* stannite-type Cu2HgGeS4: HSE06 hybrid DFT calculated largest E_g near the Fermi energy 1.120 eV, calculated occupied-unoccupied gap 1.120 eV [expt.: Cu2HgGeS4 (high-temperature orthorhombic, Pmn21): band gap = 1.6 eV]